DFT results

formula  symmetry  system  method  remark  result
corundum-type V2O3  R-3c  Mn substituting for V, 1 in 16  DFT (r2SCAN)  -  unit cell dimension a 4.986 Å; lattice parameter c 13.96 Å; average distance from the impurity site to the 6 nearest atoms 2.108 Å; ΔV/V (per-atom volumes) 0.125 %
GaAl2B3N6  Pm  neutral B-on-Al antisite (site 1 of 2), 24-atom cell, from the pure elements  DFT (r2SCAN)  -  formation energy E_f 1.2 eV
Zr2TiGeO8  I-4, no. 82  neutral Zr_i, 24-atom cell  hybrid DFT (HSE06)  -  displacement d_max of the most displaced host atom 2.517 Å
ScPdP  P31m  Au substituting for Pd, 1 in 9  DFT (r2SCAN)  doubtful: the average over energy may be far from the value at the Fermi level itself, and can even change the other way  density of states N(E) averaged over approximately EF ± 0.4 eV 0.194 states/eV per atom